Calculated properties

Q: What does DFT (PBEsol) give for Ni5AuSn6 (R-3) (-2.25% biaxial strain in the (0001) plane, other dimensions held)?
A: The calculated energy band gap is 0.00 eV.